1. a-Ge41Sb25Se34: r2SCAN+rVV10 (remark: a learned potential made the glass) vibrational specific heat (harmonic, T = 500 K) 0.282 kJ/(kg K), vibrational specific heat (harmonic, T = 600 K) 0.283 kJ/(kg K)
2. a-As24Te37Se39: r2SCAN+rVV10 (remark: a learned potential made the glass) vibrational specific heat (harmonic, T = 500 K) 0.256 kJ/(kg K), vibrational specific heat (harmonic, T = 600 K) 0.257 kJ/(kg K)